{"formula": "BH2Cl adsorbed on the Cu(111) surface", "xc": "RPBE//rev-vdW-DF2", "remark": "the same calculation in rev-vdW-DF2 missed its lab check", "ΔE_ads (negative for stable adsorption) [eV]": -0.25, "formation energy w.r.t. BH3(g) + HCl(g) + H2(g) [eV]": -1.13}
{"formula": "buckled-dimer Si0.5Ge0.5(100)p(2×2) surface without adsorbates", "case": "I atom (bonded to Si of the surface) of reacted SiH2I2 (split into H2ISi (on Ge and Si) and I (on Si)), 0.82 nm⁻² coverage", "xc": "PBEsol ΔSCF on r²SCAN+rVV10 geometries", "remark": "not checked against measurements; one random arrangement of the alloy; other products may be lower", "I 3d5/2 core-level shift (CLS) from the line of I bound to Si in gas-phase SiH2I2 [eV]": -2.16}
{"formula": "gaseous Rh(CO)4⁺", "case": "singlet, cation of: tetracarbonylrhodium", "xc": "ωB97X-D3(BJ)", "rhodium–carbon distance (centre to ligand) [Å]": 1.975, "smallest C–Rh–C bond angle [deg]": 90, "widest C–Rh–C angle [deg]": 180}
{"formula": "InP", "sg": "F-43m", "case": "in compression along [110], other stresses relaxed", "xc": "r2SCAN", "remark": "past the first instability in r2SCAN", "transverse strain ε_⊥ orthogonal to [001] and the load under an applied compressive strain of 21% [%]": 6.3, "transverse strain ε_⊥ orthogonal to [001] and the load under an applied compressive strain of 22% [%]": 10.4}
{"formula": "Ge in place of one Si atom in the top plane of the Mo/Si-terminated tetragonal MoSi2(110) surface", "xc": "r²SCAN+rVV10 on rescaled rev-vdW-DF2 geometries", "remark": "the same calculation in rev-vdW-DF2 missed its lab check on pure metals", "substitutional energy of Ge at the Si site (μ_Ge and μ_Si from the pure solids) [eV]": 0.32, "energy of segregation from the corresponding site 4.5 Å deep to this site (negative if favorable) [eV]": -0.33}
{"formula": "one Xe atom on substrate-free graphene with a hexagonal six-vacancy cluster and N_C substitutions at its 6 rim sites", "xc": "HSE06-D3(BJ) on r²SCAN+rVV10 geometries", "remark": "r2SCAN+rVV10 missed its lab check on the few such cases measured", "physisorption energy (negative if bound) [eV]": -0.272}
{"formula": "ordinary In–O bond in the vicinity of the interface of amorphous Al2O3 on amorphous InGaZnO4", "case": "3.3 Å into the amorphous InGaZnO4 from interface 2, total charge 0, reaction: In-O + HF → In-F + H-O", "xc": "r2SCAN", "remark": "one path at one site in one model; the start was held apart, and is no minimum; the start is hardly a minimum; more than one step, with one saddle converged; the path dips below its start; not checked against measurements", "activation barrier in the forward direction [eV]": 0.00}
{"formula": "aqueous reaction Si(NH2)(OH)2-N(SiH3)2 + OH⁻ (Si–N scission, SiN_x cluster model)", "case": "plus 3 explicit H2O, etchant conc. 1 M, proceeding associatively", "xc": "PBE0-D3(BJ)/SMD//B3LYP-D4", "remark": "this method missed its lab check", "complexation free energy at 25 °C (reactant complex minus separated reactants) [kJ mol⁻¹]": -7.4, "ΔG at 25 °C from the separated reactants to the first transition state (Si–O bond formation with hydrogen transfer) [kJ mol⁻¹]": 45.5, "ΔG of the first intermediate (adduct) vs. separated reactants at 25 °C [kJ mol⁻¹]": 22.9, "ΔG(separated reactants → TS2) at 25 °C (H transfer) [kJ mol⁻¹]": 33.6, "second-intermediate free energy referenced to the free reactants (adduct, 25 °C) [kJ mol⁻¹]": 22.6, "Int3 adduct free energy vs. free reactants (25 °C) [kJ mol⁻¹]": 3.5}